First-principles data

| formula | symmetry | method | energy relative to the composition-weighted average of MgPb4SnS6 and MgPb4SnSe6 in their P2/m forms [meV atom⁻¹] |
|---|---|---|---|
| SnPb4MgSe5S | Pm, No. 6 | PBE | 2.260 |